- a-InGaZnO4, In atom (bonded to 6 O at 2.13 to 2.52 Å), defect-free quenched configuration #1: r²SCAN (remark: such values missed their lab check, which had only other elements; a learned potential made the glass) quadrupole coupling C_Q of ¹¹⁵In 167 MHz, field-gradient asymmetry η 0.59